Calculated properties

vdW-DF-cx predicts that HfMo₂ [Fd3̄m] has a unit cell dimension a of 7.498 Å. Experimentally, HfMo2 (Fd-3m) has a = 7.562 Å (MgCu2 type).